With r²SCAN, we obtain for an extra W atom in borosilicate glass with four B to 15 Si (charge +2, mean over cells' lowest sites) (remark: this method missed its lab check; the glass is a bond-switching model) a shortest interatomic distance from W of 2.13 Å.
Calculations on a-SiOₓ, x = 1.5, with a single W interstitial (charge state +2, ground-state site in each structural model, averaged over models) with r²SCAN (remark: this method missed its lab check; the glass is a bond-switching model) yield a shortest interatomic distance from W of 2.20 Å.
With r²SCAN, we obtain for an added W atom in a-SiN:H (H content 20 at.%) (charge state +4, ground-state site in each structural model, averaged over models) (remark: this method missed its lab check; the glass is a bond-switching model; the guest binds to a flaw of the glass in some cells) a shortest interatomic distance from W of 1.91 Å.
With r²SCAN, we obtain for a single W impurity atom in a bond-switched amorphous SiO2 network at ordinary density (charge state +2, ground-state site in each structural model, averaged over models) (remark: this method missed its lab check; the glass is a bond-switching model) a shortest interatomic distance from W of 2.16 Å.